DFT results

neutral complex [Hg(OH)2(H2O)] in water, T-shaped, singlet by B3LYP-D4/C-PCM with no outer waters => Hg–OOH distance 2.008 Å, Hg–OH2 bond length 2.809 Å